DFT results

| crystal | system | theory | remark | interatomic distance d_Li–O from the defect Li, averaged over 2 adjacent O atoms [Å] |
|---|---|---|---|---|
| wurtzite ZnO | sodium-lithium pair (Na_Zn–Liᵢ), charge state 0, Cs symmetry | HSE06 at r2SCAN's lattice | the structure may be metastable in r2SCAN | 1.856 |